According to DFT-LDA, a neutral Ta-on-Ga antisite in GaTaO4 (space group I41md) (48-atom cell, from the pure elements) (remark: doubtful: it includes the strain energy of another functional's geometry) has a defect formation enthalpy ΔHf of -1.7 eV.
According to rMS-RPBEl, the In₃SbS₆ (010) surface (space group P2₁/m) (7.7 Å thick) has an IP of 6.2 eV.
At the HSEsol level, a 2D slab of CrSeI (space group Pmmn) (3-layer-thick film) shows a calculated band-gap energy of 0.9 eV.
At the DFT (PBEsol) level, the Ir₈Co (100) surface (space group I4/mmm) (12.1 Å thick) shows a surface energy σ of 3.4 J/m².
In the lab, undoped ZnS (2H, P63mc) shows a band gap of 3.91 eV (2 K, gap at Gamma). At the DFT (PBEsol) level, vanadium replacing zinc in 2H-ZnS (1 in every 24 substituted) (remark: doubtful) shows a calculated largest Eg near the Fermi energy of 1.253 eV.
According to DFT-LDA, the (001) surface of Ta2NbC3 (space group Cmcm) (8.9 Å film) has a D(E) averaged from about 0.2 eV below to about 0.2 eV above EF of 0.356 states/eV per atom.
At the WC level, the Sc₂S₃ (010) surface (space group C2/c) (16.3 Å thick) shows an IP of 5.6 eV.
According to DFT (PBEsol), a neutral sulfur vacancy (V_S) (site 4 of 4) in Zn₂SSe (space group Pm) (32-atom supercell, referenced to the pure elements) has a defect formation enthalpy ΔHf of 3.7 eV.
At the DFT (PBEsol) level, the (001) surface of W3GaAl3Ge2 (space group C2) (6.7 Å film) shows a work function of 4.3 eV.
At the r2SCAN meta-GGA level, Ca₂PdPtIn (space group C2) shows a mean Pt–neighbor distance (10 nearest neighbors) of 2.996 Å and a mean Pd–neighbor distance (10 nearest neighbors) of 3.000 Å.
At the r²SCAN+D4 level, the (010) surface of MgBi2O4 (space group C2/m) (5.0 Å film) shows an IP of 5.1 eV.
According to DFT (PBEsol), tellurium replacing arsenic (Te_As) (site 4 of 4) in In₇GaAs₄Sb₄ (space group Pm) (1 in every 8 substituted) has a calculated gap between the highest occupied and lowest unoccupied levels of 0.000 eV.